Calculated properties

At the MACE-MPA-0 (machine-learned potential) level, Ta8SiGe3 in P422 shows a heat of formation of -0.37 eV/atom.
According to GGA-PBEsol, CaAgYZn in P4mm, no. 99 has a heat of formation of -0.31 eV/atom.